DFT results

Within HSE06//r2SCAN+rVV10, a-Si₃N₄ with F and NH (rearranged) plus 3.4 adsorbed HF per nm² (1.16 nm^2 surface supercell) (remark: a rebuilt layer, which a real surface needn't reach; one patch of a glass that a learned potential made) is found to have a modification-induced vacuum level shift, measured against the potential deep inside the slab of -0.37 eV.
SiH₂CH₃ adsorbed on Ni-terminated δ-Ni₂Si(100) (axes b < a < c) precovered with 2.9 CH₂CHCH₂ per nm² (cell cross-section 1.05 nm^2) was studied in r2SCAN+rVV10//rev-vdW-DF2 (remark: the same calculation in rev-vdW-DF2 missed its lab check on clean surfaces; the layer rearranges into a higher form than its reference, and a lower one may exist), where its formation energy w.r.t. CH₄(g) + SiH₄(g) + H₂(g) equals -1.05 eV and its adsorption energy relative to that on the clean surface (positive = destabilized) equals 0.99 eV.
Within PBEsol on HSE06 geometries, tungsten substituting for hafnium neighboring carbon substituting for oxygen in monoclinic hafnia (P2₁/c) (charge +1, spin 1/2, on the O site with 4 Hf at a mean 2.20 Å, about C1 symmetry, nucleus: O with 1 W at 1.96 Å and 2 Hf at 2.15 to 2.16 Å, 2.62 Å from the atom with the most spin) (remark: this charge is never the stable one) is found to have a ¹⁷O Fermi contact term of -8.32 MHz, an axial component of the ¹⁷O hyperfine tensor, (A∥ − A_iso)/2 of -5.32 MHz, an e²qQ/h for ¹⁷O of -2.72 MHz and a ∫(ρ↑ − ρ↓) dV over the atom's Voronoi cell of 0.033 electrons.
MoOCl₄* + H* → MoOCl₃* + HCl* on Mo₃Si(110) (Si termination, precovered with 14.8 H per nm²) (cell cross-section 1.35 nm^2) was studied in optB88-vdW//rev-vdW-DF2 (remark: the same calculation in rev-vdW-DF2 missed its lab check on clean surfaces' barriers; the barrier may be too high, as the path starts above the reactants' lowest state; the layer rearranges into a higher form than its reference, and a lower one may exist; the clean surface's value is doubtful; the barrier may be too low, as DFT didn't follow the whole path), where its transition-state energy relative to that on the clean surface, both referenced to the gas phase equals 1.47 eV.
the reaction cyclo[CCHCHCHCH]* → cyclo[CCCHCHCH]* + H* on Si-terminated PtSi(011) (axes b < a < c) precovered with 12.7 Pt per nm² (cell cross-section 1.58 nm^2) was studied in RPBE//rev-vdW-DF2 (remark: the surface itself rearranges; the layer rearranges into a lower form than its reference; an adsorbed state may be short-lived; the layer has a lower arrangement that the search missed; counts from the reactant's rearranged layer; the top may be too high, as its layer is in a higher form than the reactant's; the layer is metastable), where its activation energy from the adsorbed reactant equals 1.03 eV.
Within LC-ωPBE-D3(BJ)/SMD//B3LYP-D4, HCl-induced splitting of Ga(OH)₂(H₂O)-AsH₂ (GaAs model cluster) at its Ga–As bond under aqueous conditions (3 additional explicit water molecules, 1 M preassociated etchant, incoming ligand binds to the metal first) (remark: this method missed its lab check; in ωB97M-V/SMD it lies below a neighboring minimum, so is no barrier from that side; includes the metal's uptake of water; the metal may hold too few waters) is found to have a ΔG(separated reactants → Ga-As cleavage TS3) at 25 °C of -23.4 kJ/mol.
the 6-cation-layer rutile (P42/mnm) TiO₂(110) slab in vacuum ((2×1) surface supercell, unpassivated, 1 Ta_Ti + 1 N_O per 38 Å², dopants in the subsurface (second) cation layer) was studied in r2SCAN+rVV10 (remark: not checked against measurements), where its smallest Ta-to-N distance r_min equals 1.95 angstrom and its average change in host bond vectors far from the dopant sites equals 0.01 angstrom.
Within HSE06-D3(BJ) on r2SCAN+rVV10 geometries, a bilayer of BiTeBr (Te-Bi-Br from the bottom) midway between AbC AcB and AbC BaC stacking (stacking written from the bottom layer up, anion sites capitalized) (remark: not checked against measurements; sensitive to the layer spacing, which this method didn't relax) is found to have a stacking energy with respect to AbC AcB of 27.63 meV per unit cell.
An O atom (bonded to 1 In and 3 Zn; 3.13 Å from the defect) at an O vacancy with one H 2.3 Å away (charge -1; as H on metal; the missing O was bonded to 1 In and 3 Zn; the metals nearest to the vacant site are In at 1.9 Å, Zn at 2.0 Å, Zn at 2.2 Å, Zn at 2.2 Å and In at 3.0 Å) in amorphous In-Zn-O with In:Zn = 1:1 was studied in r2SCAN (remark: not checked against measurements; a learned potential made the glass; it may ionize in a larger cell; metals trap two of the electrons, and in HSE06 such forms are almost never as stable as charge +1; without the cell's charged background, about 0.2 eV higher per unit of positive charge; with the core hole its sign may differ), where its O 1s binding energy shift in the initial-state approximation, relative to the O mean in the pristine film equals -0.23 eV and its initial-state O 1s core-level binding energy shift relative to the same atom in the defect-free structure equals 0.07 eV.
Within r2SCAN, an In atom (bonded to 5 O and 1 H; to 5 O without the defect; 2.13 Å from the defect) at interstitial H (charge -1; as H on metal; nearest metals In at 1.8 Å, In at 2.1 Å, In at 2.8 Å, In at 3.1 Å and In at 3.2 Å) in amorphous In-Zn-O with In:Zn = 5:1 (remark: such values missed their lab check, which had only other elements; a learned potential made the glass; usually not the lowest form at this charge) is found to have a ¹¹⁵In nuclear quadrupole coupling constant (C_Q) of -46 MHz and an EFG asymmetry parameter η of 0.69.
Aluminum substituting for boron neighboring aluminum substituting for boron in h-boron nitride (P6₃/mmc) (at the measured lattice, charge +1, spin 1/2, about C2 symmetry, nucleus: N with 3 B at 1.43 to 1.47 Å, 2.42 Å from the atom with the most spin, mean of 2 alike) was studied in HSE06, where its ¹⁴N principal hyperfine coupling constant (smallest in magnitude) equals 2.03 MHz, its ¹⁴N A-tensor eigenvalue of intermediate magnitude equals 2.27 MHz, its largest-magnitude principal value of the ¹⁴N hyperfine tensor equals 7.77 MHz and its core polarisation term of the ¹⁴N isotropic HFCC equals -1.67 MHz.
Within PBEsol on HSE06 geometries, manganese substituting for hafnium in hafnium silicate (I4₁/amd) (charge +2, spin 5/2, about Cs symmetry, nucleus: O with 1 Si at 1.72 Å and 1 Mn at 2.07 Å, 2.07 Å from the atom with the most spin) (remark: the sign means little, as η is near 1) is found to have an e²qQ/h for ¹⁷O of 2.60 MHz.